First-principles data

When the rubidium silver calcium hydride RbAgCaH4 in No. 107 is calculated with BLYP, the electron effective mass is 1.19 m_e.
We ran TASK on Na2CuAsS4 in No. 121 and found that its electron effective mass is 0.65 m_e.
When Ba4P2FBr in No. 10 is calculated with mTASK, the electron effective mass is 0.52 m_e.
When the cesium scandium oxide CsScO2 in No. 194 is calculated with DFT (LDA), the electron effective mass is 0.41 m_e.
We ran DFT-PBEsol on the magnesium zinc indium fluoride MgZnIn2F6 in No. 225 and found that its electron effective mass is 0.42 m_e.
We ran DFT-r2SCAN on MgCd3S2TeSe in No. 8 and found that its electron effective mass is 0.16 m_e.
We ran r²SCAN+D3(BJ) on ZrTiS4Br4 in C2 (remark: doubtful) and found that its electron effective mass is 2.99 m_e.
We ran mBJ on the potassium niobium bismuth oxide K2NbBiO6 in No. 225 and found that its electron effective mass is 0.25 m_e.
When the ruthenium bismuth selenide RuBiSe in No. 14 is calculated with DFT-r2SCAN, the electron effective mass is 0.49 m_e.
When Cd2GeSiN4 in No. 82 is calculated with r²SCAN+D3(BJ), the electron effective mass is 0.23 m_e.
We ran DFT (LDA) on InAl2PAs2 in No. 119 (remark: doubtful) and found that its electron effective mass is 0.12 m_e.
We ran TASK on Pb3Zn2SeSTe3 in No. 8 (remark: doubtful) and found that its electron effective mass is 0.29 m_e.
We ran DFT-r2SCAN on Cd2SrWO6 in C2/m and found that its electron effective mass is 0.65 m_e.
When MgY2GeN4 in No. 121 is calculated with M11-L, the electron effective mass is 0.32 m_e.
We ran HISS on Cu2InAlSeS3 in No. 1 and found that its electron effective mass is 0.22 m_e.
We ran r²SCAN+rVV10 on CsRb2InBr3Cl in Pm and found that its electron effective mass is 0.68 m_e.